{"compound": "ScPt2Cd", "space_group": "I-4m2, #119", "method": "DFT-PBEsol", "B0 [GPa]": 165}
{"compound": "AlBN2", "space_group": "R3m, #160", "system": "under an applied pressure of 6 GPa", "method": "B1WC", "calculated Eg^dir [eV]": 5.288}
{"compound": "RbSrCO3F", "space_group": "P-6m2, #187", "system": "in the unit cell of KSrCO3F", "method": "MS2", "remark": "doubtful", "hole conductivity effective mass (directional harmonic mean) [m_e]": 2.000}
{"compound": "Rb2LiAlF6", "space_group": "P-3m1", "method": "PET-MAD-S 1.6 (machine-learned potential)", "cell volume per atom [Å³/atom]": 14.5}
{"compound": "CaMn2O8", "space_group": "P-3m1", "method": "PET-OMat-S+D3(BJ) (machine-learned potential)", "lowest zone-centre optic mode frequency (negative when imaginary) [cm^-1]": 32.36}
{"compound": "NaAlPb2O6", "space_group": "R3", "method": "DFT-HSE06", "calculated VBM–CBM gap [eV]": 1.82}
{"compound": "Al5N4P", "space_group": "I-4m2, #119", "method": "DFT-PBEsol", "remark": "without LO-TO splitting", "highest phonon wavenumber at q = 0 (without LO–TO splitting) [cm^-1]": 742}
{"compound": "NbRhGe", "space_group": "F-43m", "method": "DFT-r2SCAN", "enthalpy of formation [eV atom⁻¹]": -0.67}